With r2SCAN+rVV10, we obtain for the reaction O-BCl2* + H2O → O-BCl(OH)* + HCl (co-reactant's ligand exchange; following O-H* + BCl3 → O-BCl2* + HCl; the grafted B is bonded to one O of the surface) on α-cristobalite SiO2(101) with 4.9 single silanols per nm² (1.63 nm² cell) (remark: this method missed its lab check on barriers) an activation barrier relative to the adsorbed state of 0.40 eV, a TS energy vs. separated reactants of -0.56 eV, a reverse barrier from the adsorbed products of 0.37 eV and an overall reaction barrier, maximum energy rise from any state to a subsequent state, including product desorption of 0.46 eV.